formula & symmetry & theory & remark & result \\
\hline
SrGd2Co2O7 & P21 & r²SCAN+U & - & effective hole mass parallel to b 0.20 mₑ; hole effective mass along a 0.29 mₑ \\
Ca3Te2S & P-3m1 & r²SCAN+rVV10 shifted to the HSE06 gap & - & calculated optical absorption onset relative to E$_g$ 1.07 eV; absorption threshold for vertical transitions at α = 10 μm⁻¹ 3.55 eV; direct-transition absorption coefficient α(589 nm) 0.00 per μm; photovoltaic efficiency limit of a 0.5 μm film from direct optical transitions 1.6 % \\
LuTl3 & Pm-3m & DFT (r2SCAN) & - & principal EFG component V$_{zz}$ at the Lu site 0.00 ×10²¹ V/m²; principal EFG component V$_{zz}$ at the Tl site 28.4 ×10²¹ V/m²; thallium electric field gradient (EFG) asymmetry parameter 0.00 \\
Br6 H2 Mn1 & C2/c & hybrid DFT (HSE06) & - & calculated minimum direct band gap 0.90 eV \\
C4H10CuN12 & P21/c & r²SCAN+rVV10 & - & shortest N–H bond length 1.03 Å; shortest C–H bond length 1.09 Å; closest N–N contact distance 1.30 Å; shortest C–N bond length 1.33 Å; shortest Cu–N bond length 1.93 Å \\
gersdorffite (nickel arsenic sulfide) & No. 198 & DFT (r2SCAN) & - & ⟨μ$_{spin}$(Ni)⟩ including induced moments 0.23 μB \\
orthorhombic Yb$_2$Pt intermetallic & No. 62 & DFT (r2SCAN) & - & resistivity × MFP, worst axis 42.7 ×10⁻¹⁶ Ω m² \\
tetragonal FrTcO$_4$ (francium technetium oxide) & No. 141 & DFT (r2SCAN) & - & average Bader charge of Fr 0.95 e; average Bader charge of Tc 2.58 e; average Bader charge of O -0.88 e \\
Fe2NiPt & P4/mmm & DFT (r2SCAN) & - & single-crystal elastic constant C11 250 GPa; single-crystal elastic constant C12 177 GPa; single-crystal elastic constant C13 160 GPa; single-crystal elastic constant C33 320 GPa; single-crystal elastic constant C44 111 GPa; single-crystal elastic constant C66 131 GPa \\
tetragonal Ni$_6$AlGe (nickel aluminum germanide) & No. 123 & DFT (r2SCAN) & - & Ni-3d N(E$_F$) per eV per Ni atom 0.73; Al-3p N(E$_F$) per eV per Al atom 0.17; Ge-4s N(E$_F$) per eV per Ge atom 0.031; Ge-4p N(E$_F$) per eV per Ge atom 0.22 \\
tetragonal TiTaRh$_2$ intermetallic & No. 123 & DFT (r2SCAN) & - & total magnetic moment per atom 0.00 μB per atom \\
tetragonal MgHfZr intermetallic & No. 129 & DFT (r2SCAN) & - & V/N 22.6 Å3/atom \\
triclinic La$_3$RuZn intermetallic & No. 2 & DFT (r2SCAN) & - & La 5d electron count per atom (filled states) 2.3; barycentre of the filled part of the La 5d band referenced to the Fermi energy -1.60 eV; La 4f electron count per atom (filled states) 0.2; barycentre of the filled part of the La 4f band referenced to the Fermi energy -1.48 eV; Ru 4d electron count per atom (filled states) 7.4; barycentre of the filled part of the Ru 4d band referenced to the Fermi energy -2.17 eV \\
tetragonal Fr$_4$PtS (francium platinum sulfide) & No. 123 & r²SCAN with spin–orbit coupling & - & valence-band spin splitting 0.00 meV; coefficient α of the SOC-induced valence-band spin splitting 0.00 eV Å; spin-orbit-induced spin splitting in the conduction band 0.00 meV; k-linear conduction-band spin-splitting coefficient 0.00 eV Å \\
tetragonal ScZrPd$_2$ intermetallic & No. 123 & DFT (r2SCAN) & - & density of states at the Fermi energy 0.88 per eV per atom \\
Ni3RhIr2 & Fddd & DFT (r2SCAN) & - & density of states at the Fermi energy 1.13 per eV per atom \\
tetragonal NiCu$_{12}$Zn$_3$ intermetallic & No. 123 & DFT (r2SCAN) & metallic, and in good metals electrons carry most of the heat & Pugh's ductility index (B/G) 2.88; speed of sound (longitudinal) 5.02 km/s; shear-wave speed c$_s$ 2.45 km/s; mean sound speed 2.75 km/s; Debye temperature 361 K; lower limit of lattice thermal conductivity 1.1 W/(m·K) \\
CaMg2SbN & P4/mmm & DFT (r2SCAN) & - & Sb 5s electron count per atom (filled states) 1.8; Sb 5s-band center vs. VBM (occupied states) -9.20 eV; Sb 5p electron count per atom (filled states) 4.9; Sb 5p-band center vs. VBM (occupied states) -2.19 eV; N 2p electron count per atom (filled states) 5.0; N 2p-band center vs. VBM (occupied states) -2.64 eV \\
triclinic TlAuH$_2$Cl$_8$ & No. 2 & r²SCAN+rVV10 shifted to the HSE06 gap & - & 589 nm refractive index along an indicatrix axis inclined at 25° to b 1.80; refractive index at 589 nm in a direction 43° from the a axis 2.03; refractive index (589 nm, 28° from c) 2.17 \\
orthorhombic CaPtAg intermetallic & No. 74 & DFT (r2SCAN) & - & Im ε$_{inter}$ at ħω = 3 eV 9.9; Im ε$_{inter}$ at ħω = 5 eV 4.7 \\
orthorhombic HfPd$_2$Pt$_5$ intermetallic & No. 69 & DFT (r2SCAN) & - & ω$_p$ 4.11 eV; rms Fermi velocity ⟨v_F²⟩^(1/2) 3.39 ×10⁵ m/s; resistivity–mean free path product (ρλ) 11.1 ×10⁻¹⁶ Ω m²; ω$_p$,min 3.69 eV; largest principal plasma frequency 4.55 eV; figure of merit ρλ along the optimal transport axis 9.44 ×10⁻¹⁶ Ω m² \\
Au1 Co1 N1 Ni2 & P4/mmm & DFT (r2SCAN) & - & 450 nm reflectance 38 %; 550 nm reflectance 47 %; 633 nm reflectance 49 %; 650 nm reflectance 49 % \\
LaOsN3 & P21/c & DFT (r2SCAN) & - & SOC-corrected cohesive energy 5.71 eV atom⁻¹ \\
hexagonal calcium sulfate (CaSO$_4$) & No. 180 & DFT (r2SCAN) & - & principal EFG component V$_{zz}$ at the Ca site -2.80 ×10²¹ V/m²; calcium electric field gradient (EFG) asymmetry parameter 0.01; absolute value of eQV_zz/h at the calcium nucleus 2.76 MHz; Ca NQR frequency ν$_{NQR}$ (highest line) 0.591 MHz; principal EFG component V$_{zz}$ at the S site 0.26 ×10²¹ V/m²; sulfur electric field gradient (EFG) asymmetry parameter 0.78 \\